compound & symmetry & system & method & remark & result \\
\hline
In-Ga-O in the amorphous phase (In:Ga at. ratio 1:2) & - & Ga atom (bonded to 5 O; 3.89 Å from the defect) at interstitial H (charge -1; as H on metal; nearest metals Ga at 1.5 Å, Ga at 2.2 Å, Ga at 2.8 Å, Ga at 3.1 Å and Ga at 3.7 Å) & r²SCAN & such values missed their lab check; a learned potential made the glass; usually not the lowest form at this charge; includes a lasting rearrangement of the glass; the sign means little, as η is near 1 & ⁷¹Ga NMR quadrupolar coupling parameter C_Q -15.3 MHz; electric-field-gradient (EFG) asymmetry η 0.96 \\
m-hafnia & - & $\mathrm{Al_{Hf}}$–$\mathrm{F_{O}}$ complex, charge 0, on the O site with 3 Hf at 2.04 to 2.14 Å, atom: Al with 5 O at 1.84 to 2.02 Å and 1 F at 2.36 Å, part of the defect & r²SCAN ΔSCF & such values missed their lab check, which had only other elements & Al 2p core-level shift with respect to Al_Hf in the -1 charge state 0.32 eV; Al 2p BE shift due to initial-state effects, relative to the Al-on-Hf defect at q = -1 0.27 eV; final-state component of the Al 2p CLS (vs. Al_Hf with q = -1) 0.05 eV \\
gaseous AlCl(AsH3)⁻ & - & doublet, anion of: (arsine)chloroaluminium & ωB97X-D3(BJ) & - & Al–Cl distance 2.321 angstrom; Al–As distance 2.661 angstrom; As–Al–Cl interatomic angle 86 ° \\
bare TiN(100) & - & intact adsorbed MoF6, coverage 0.86 per nm² & r²SCAN on r²SCAN+rVV10 geometries & - & Φ (with adsorbate) 5.09 eV \\
SF6 adsorbed on amorphous Al2O3 with 7.2 OH per nm² & - & coverage 0.90 per nm², intact & r²SCAN+rVV10 & one small patch, and a learned potential made the glass; the surface is metastable, as it has a lower form; a bond of the surface opens & adsorbate net charge from Bader analysis -0.03 e; ΔE$_{vac}$ on adsorption -0.02 eV \\
SiH(NSi$_2$H$_6$) + H channel of gas-phase SiH$_2$(NSi$_2$H$_6$) dissociation & - & - & CCSD(T)//ωB97X-D3(BJ) & not checked against measurements & bond dissociation energy (BDE) at 0 K 2.30 eV \\
a-SiO$_2$ with 4.1 Si-CH$_3$ groups/nm² & - & etch step (*O)2Si(CH3)2 + HF(g) + H2O(g) → (*O)2SiF(CH3) + CH4(g) + H2O(g) (HF replacing CH3, with H2O as the proton's relay), Si center, neighbors before reaction O (1.64 Å), O (1.65 Å), C (1.84 Å) and C (1.85 Å), scission of the 1.85 Å bond, 1.45 nm² cell & HSE06-D3(BJ)//r²SCAN+rVV10 with a ωB97M-V cluster correction & not checked against measurements; may include the release of crowding strain; one patch of a glass that a learned potential made; one site of one small amorphous model & overall reaction energy (isolated reactants to isolated products) -1.58 eV; E(adsorbed products) − E(separated reactants) -2.06 eV \\
W(110)/a-Al$_2$O$_3$/W(110) & - & O atom (bonded to 1 Al at 1.82 Å and 3 W at 2.19 to 2.28 Å; 1.5 Å outside the electrode's outer plane) in a stack & LAK ΔSCF on r²SCAN geometries & atoms' shifts narrowly missed their lab check; one small model of the interface; the stack has a lower, rebuilt form; the shift's zero is unsure by a few tenths of an eV & O 1s core-level shift with respect to the mean binding energy in a-Al$_2$O$_3$ 3–5.5 Å from the metal -0.62 eV \\
monoclinic (P21/c) HfO2 with In on 6.25% of the cation sites and compensating vacancies on 1.56% of the O sites & - & clamped to the polar phase's (001) plane at 0% biaxial strain, in its own lowest orientation, one quasi-random Hf30In2O63 cell & r²SCAN+rVV10 & - & effective coordination number of In 6.1; average bond distance of In to its bonded neighbors 2.170 angstrom; effective coordination number of Hf 6.7; average bond distance of Hf to its bonded neighbors 2.123 angstrom; effective coordination number of O 3.4; average bond distance of O to its bonded neighbors 2.125 angstrom \\
H$_2$O on the Si-terminated PtSi(011) surface (axes b < a < c) & - & - & optB88-vdW//rev-vdW-DF2 & the same calculation in rev-vdW-DF2 missed its lab check on binding energies & harmonic-oscillator adsorption free energy at 10 Pa, 200 °C 0.61 eV; harmonic-oscillator adsorption free energy at 10 Pa, 300 °C 0.82 eV; harmonic-oscillator adsorption free energy at 10 Pa, 400 °C 1.04 eV \\
product-side complex along the gas-phase abstraction path from AlH(CH$_3$)$_2$ + NH$_2$ to Al(CH$_3$)$_2$ + NH$_3$ & - & total electron spin 1/2 & r²SCAN-D4//ωB97X-D3(BJ) & not checked against measurements & ΔH(298 K) relative to separated reactants -178.8 kJ mol⁻¹ \\
amorphous oxide with a metal composition of In:Ga:Zn = 3:1:1 & - & O atom (bonded to 3 In and 1 Zn; 3.28 Å from the defect) at interstitial H (charge +1; as a hydroxyl; nearest metals Ga at 2.5 Å, Zn at 2.6 Å, In at 2.7 Å, In at 2.9 Å and In at 3.1 Å) & LAK on r²SCAN geometries & such values missed their lab check; a learned potential made the glass & electric quadrupole coupling constant C_Q of the O-17 nucleus 3.44 MHz \\
a free-standing (111) film of 5 cation layers cut from non-polar orthorhombic (Pbcn) ZrO2 & - & indexed on a 5.0 × 5.6 × 5.2 Å cell, with 1 HF taken up on each face per 48 Å² cell & r²SCAN+rVV10 & the same calculation in HSE06 missed its lab check; the Pbcn crystal isn't quite a minimum; it may have no barrier to the lower form; sensitive to the arrangement of H; only metastable; the k-mesh can miss a band edge & ionisation potential from the bulk valence band maximum averaged over the two faces 7.94 eV \\
(10$\bar{1}$1)-oriented hexagonal pentatitanium trisilicide surface & P6$_3$/mcm & outer planes as cut: TiSi/Ti/Si/Ti2 at depths of 0.0/0.3/0.4/1.0 Å & rev-vdW-DF2 & not checked against measurements & surface energy σ (at mid-range chemical potentials) 2.52 J m-2; surface energy σ (Si-poor limit) 2.55 J m-2; surface energy σ (Si-rich limit) 2.50 J m-2 \\
substitutional Mg at the Ir site 2.3 Å below the Al/Ir-terminated IrAl(110) surface & - & - & r²SCAN+rVV10 on rescaled rev-vdW-DF2 geometries & the same calculation in rev-vdW-DF2 missed its lab check on pure metals & substitution energy E$_{sub}$ (Mg on the Ir site, elemental solid reference states) 1.32 eV; energy change on moving the impurity to this site from an equivalent site 4.4 Å below the surface -0.72 eV \\
InGaZnO$_4$ (amorphous, quench rate = 270 K/ps) & - & O atom (bonded to 3 In at 2.05 to 2.10 Å), pristine, quenched model 1 & HSE06 on r²SCAN geometries & such values missed their lab check; a learned potential made the glass & electric quadrupole coupling constant C_Q of the O-17 nucleus 4.42 MHz \\
hydrogen-passivated Ge(100)-2×1 surface with one hydrogen atom on each dimer atom & - & etch step (*Ge)2(*GeH)GeF + H2O(g) → (*Ge)2GeF(OH) + *GeH2 (H2O breaking the Ge-Ge dimer bond), A$_{cell}$ = 1.28 nm² & r²SCAN+rVV10 & - & newly formed Ge–O bond distance in the product state 1.78 angstrom; newly formed Ge–H bond distance in the product state 1.53 angstrom \\
gaseous Ru(cod)(CO)2 & - & name: dicarbonyl(1,5-cyclooctadiene)ruthenium & ωB97M-V//ωB97X-D3(BJ) & not checked against measurements & IE_v 7.29 eV; adiabatic ionization energy (AIE) 6.21 eV; E(neutral) − E(anion) with both at the neutral equilibrium geometry 0.75 eV; adiabatic EA 1.06 eV; anion VDE 1.53 eV \\
gas-phase DI channel e⁻ + InH(NH$_2$) → 2e⁻ + In(NH$_2$)⁺ + H & - & - & r²SCAN-D4//ωB97X-D3(BJ) & not checked against measurements & E$_{th}$ (thermochemical, 0 K) 9.04 eV \\
gas-phase dissociative ionization e⁻ + GaH2Me → GaHMe⁺ + H + 2 e⁻ & - & - & r²SCAN-D4//ωB97X-D3(BJ) & not checked against measurements & E$_{th}$ (thermochemical, 0 K) 9.85 eV \\
amorphous oxide with a metal composition of In:Ga:Zn = 10:1:1 & - & 6 Zn atoms, pristine, quenched model 3 & r²SCAN & such values missed their lab check; a learned potential made the glass & ⁶⁷Zn C_Q magnitude averaged over all sites 15.8 MHz; mean absolute ⁶⁷Zn quadrupolar coupling constant C_Q over the 3 sites coordinated by 4 O atoms 18.8 MHz; mean absolute ⁶⁷Zn quadrupolar coupling constant C_Q over the 3 sites coordinated by 5 O atoms 12.9 MHz \\
the reaction Ru(acac)2(CO)2* → Ru(CH3C(O)CHC(CH2)O)(acac)(CO)2* + H* on Ru(0001) precovered with 5.0 H per nm² & - & 1.59 nm² cell, acac: acetylacetonate & rev-vdW-DF2 & this method missed its lab check on clean surfaces' barriers; the search may have missed a lower arrangement of the layer & reaction barrier measured from the adsorbed reactant 0.02 eV; ΔΔE_TS (covered − clean, each vs. gas phase) 0.17 eV \\
c-boron nitride & - & $\mathrm{F_{N}}$ defect, charge state +2 & HSE06 & - & F–B interatomic distance (4 closest B neighbours) 1.80 angstrom; spring constant along the F–B axis for each of the 4 nearest B atoms -5.4 eV/Å² \\
CF$_2$C + F channel of gas-phase C$_2$F$_3$ dissociation & - & parent molecule: trifluorovinyl radical & PBE0-D3(BJ)//ωB97X-D3(BJ) & not checked against measurements & bond dissociation energy (BDE) at 0 K 4.78 eV \\